We ran hybrid DFT (HSE06) on VCs2Br6 (Fm-3m) and found that its maximum atom-resolved spin moment is 1.105 μB.

When a (010) film of TiV6Mo5 (about 13 Å thick ({110} on the underlying cubic axes), with Mn for the outermost V) is calculated with DFT-PBEsol (remark: doubtful), the maximum atom-resolved spin moment is 0.495 μB.

We ran r²SCAN+rVV10 on TaMnCa2O6 (P2_1/m) and found that its maximum atom-resolved spin moment is 3.475 μB.

When a slab cut parallel to the (010) plane of FeSr2BaO5 (≈12-Å-thick layer with the outermost O substituted by Se, indices in the ordered crystal's lattice basis) is calculated with DFT-PBEsol, the maximum atom-resolved spin moment is 3.243 μB.

When a slab cut parallel to the (100) plane of NiRb3O2 (roughly 9 Å in thickness, outermost Rb sites occupied by Cs) is calculated with hybrid DFT (HSE06), the maximum atom-resolved spin moment is 0.940 μB.

When SnGd2S5 (Pbam) is calculated with TM, the maximum atom-resolved spin moment is 6.751 μB.

We ran DFT-PBEsol on Re substituting for Al (4-fold site) in theta-Al2O3 (C2/m) (1 in 12) (remark: doubtful: two programs disagree under PBEsol) and found that its maximum atom-resolved spin moment is 1.041 μB.

We ran MS-B86bl on a (001) film of AgSnMnTe3 (about 9 Å thick (on the ordered crystal's own axes), with Se for the outermost Te) and found that its maximum atom-resolved spin moment is 4.020 μB.

When the NiMg4O5(100) surface (C2/m) (8.6 Å slab) is calculated with DFT-PBEsol, the maximum atom-resolved spin moment is 1.524 μB.

We ran DFT-PBEsol on a neutral Cs vacancy (10-fold site) in Cs3PdH5 (P4/mbm) (36-atom cell) and found that its maximum atom-resolved spin moment is 0.227 μB.

When the (100) surface of RbGdTe4 (P4/nbm) (13.5 Å film) is calculated with DFT (r2SCAN), the maximum atom-resolved spin moment is 6.809 μB.

We ran DFT-PBEsol on a Sc_{Ba} center (6-fold site) in Ba3P2O8 (R-3m) (with 16.7% scandium) (remark: doubtful: the cells may differ in a second way, such as a distortion that only some of them made, so their differences needn't come from the stated change) and found that its maximum atom-resolved spin moment is 0.582 μB.

When WCoYNaO6 (P2_1) is calculated with r²SCAN+rVV10, the maximum atom-resolved spin moment is 2.628 μB.

We ran DFT (r2SCAN) on FeNaFr2Cl6 (Fm-3m) and found that its maximum atom-resolved spin moment is 4.072 μB.

We ran DFT-PBEsol on the (001) surface of NpN (Fm-3m) (9.6 Å film) (remark: doubtful: differences from other cells or methods may come from unequal k-meshes, smearings or other settings) and found that its maximum atom-resolved spin moment is 2.722 μB.

When a neutral F interstitial in ZrP2O6F2 (P-3) (33-atom cell) is calculated with r²SCAN+D3(BJ), the maximum atom-resolved spin moment is 0.109 μB.